DFT results

Calculations on a 2D slab of Fe2Te (P-3m1) (2 layers) with r²SCAN+rVV10 yield a density of states within about 0.2 eV of the Fermi energy of 0.423 states/eV per atom, a spin polarization near E_F of -26.67 % and a largest on-site spin moment of 2.976 μB.

Calculations on the (001) surface of Nb2Mo (I4/mmm) (9.7 Å film) with r2SCAN meta-GGA yield a density of states within about 0.2 eV of the Fermi energy of 1.063 states/eV per atom.

With HSE06 hybrid DFT, we obtain for TaNi2Al (Fm-3m) a density of states within about 0.2 eV of the Fermi energy of 0.363 states/eV per atom and a mean magnitude of the group velocity on the Fermi surface of 5.316 10⁵ m/s.

With HSE06 hybrid DFT, we obtain for a (100)-oriented surface of Ba2Cu3Se2O2 (I4/mmm) (8.0 Å film) (remark: doubtful) a density of states within about 0.2 eV of the Fermi energy of 0.142 states/eV per atom.

With r2SCAN meta-GGA, we obtain for a (100)-oriented surface of TiNi8 (I4/mmm) (11.1 Å film) a density of states within about 0.2 eV of the Fermi energy of 0.890 states/eV per atom, a spin polarization near E_F of -67.10 % and a largest on-site spin moment of 0.953 μB.

Calculations on a (010)-oriented surface of ZrNiGe (Pnma) (5.8 Å film) with DFT (PBEsol) yield a density of states within about 0.2 eV of the Fermi energy of 1.050 states/eV per atom.

Calculations on a (110)-oriented surface of Ca2PdAu (Fm-3m) (12.5 Å film) with HSE06 hybrid DFT (remark: doubtful) yield a density of states within about 0.2 eV of the Fermi energy of 0.394 states/eV per atom.

With mBEEF, we obtain for ScMnSi (P4/nmm) a density of states within about 0.2 eV of the Fermi energy of 0.447 states/eV per atom, a spin polarization near E_F of -4.42 % and a largest on-site spin moment of 2.415 μB.

Calculations on a (110)-oriented surface of Ir4Rh5Ni (P4/mmm) (7.6 Å film) with optPBE-vdW yield a density of states within about 0.2 eV of the Fermi energy of 1.784 states/eV per atom and a largest on-site spin moment of 0.002 μB.

With v2-sregTM, we obtain for HfTe4 (P4/mcc) a density of states within about 0.2 eV of the Fermi energy of 0.203 states/eV per atom.

With HSE03, we obtain for NiAuSn2 (Pmmn) a density of states within about 0.2 eV of the Fermi energy of 0.363 states/eV per atom.

Calculations on a (110)-oriented surface of IrPdCuGa (F-43m) (4.2 Å film) with HISS yield a density of states within about 0.2 eV of the Fermi energy of 0.303 states/eV per atom.

Calculations on a (0001)-oriented surface of Fe4CoGa2 (R-3m) (11.6 Å film) with HSE06 hybrid DFT yield a density of states within about 0.2 eV of the Fermi energy of 0.289 states/eV per atom, a spin polarization near E_F of -27.34 % and a largest on-site spin moment of 3.237 μB.

Calculations on the (10-10) surface of Y6PdBi2 (P-62m) (7.2 Å film) with r2SCAN meta-GGA yield a density of states within about 0.2 eV of the Fermi energy of 1.038 states/eV per atom.

With DFT (PBEsol), we obtain for the (100) surface of Ca2Pt2In (C2/c) (19.3 Å film) a density of states within about 0.2 eV of the Fermi energy of 0.435 states/eV per atom.

With r²SCAN+D3(BJ), we obtain for Sr2Cu3O5 (Cmmm) a density of states within about 0.2 eV of the Fermi energy of 0.308 states/eV per atom.

With r2SCAN meta-GGA, we obtain for the (11-20) surface of La2RhAs2 (P63/mmc) (8.5 Å film) a density of states within about 0.2 eV of the Fermi energy of 0.677 states/eV per atom.

With r²SCAN+rVV10, we obtain for a (110)-oriented surface of MgVRu2 (P4/mmm) (6.3 Å film) (remark: doubtful) a density of states within about 0.2 eV of the Fermi energy of 0.924 states/eV per atom.

With DFT (PBEsol), we obtain for Nb2S (P4/nmm) a density of states within about 0.2 eV of the Fermi energy of 0.631 states/eV per atom.

With r²SCAN+D4, we obtain for AuCu4 (Immm) a density of states within about 0.2 eV of the Fermi energy of 0.280 states/eV per atom.

With DFT (PBEsol), we obtain for a (11-20)-oriented surface of Fe (P6/mmm) (7.6 Å film) (remark: doubtful) a density of states within about 0.2 eV of the Fermi energy of 1.460 states/eV per atom, a spin polarization near E_F of -10.26 % and a largest on-site spin moment of 2.011 μB.

With r²SCAN+rVV10, we obtain for the (100) surface of MgPt2Al (I4/mmm) (4.1 Å film) (remark: doubtful) a density of states within about 0.2 eV of the Fermi energy of 0.482 states/eV per atom.

Calculations on the (110) surface of Ti2CrIr (Fm-3m) (8.6 Å film) with DFT (PBEsol) yield a density of states within about 0.2 eV of the Fermi energy of 0.989 states/eV per atom, a spin polarization near E_F of -13.63 % and a largest on-site spin moment of 2.752 μB.

With r²SCAN+rVV10, we obtain for a (100)-oriented surface of YNiGe2 (Cmcm) (8.1 Å film) a density of states within about 0.2 eV of the Fermi energy of 0.510 states/eV per atom.